c-HfO2 (110) slab in vacuum (Fm-3m, 8 cation layers), bare by LDA on r2SCAN+rVV10 geometries (remark: not checked against measurements; the film left that phase as it relaxed, and what it became depends on the search) => excess energy per surface area (mean of both faces, relative to the crystal) 1.516 J/m², energy relative to the bulk monoclinic (P21/c) phase 590.7 meV per cation, magnitude of the difference between its faces' vacuum levels 0.00 eV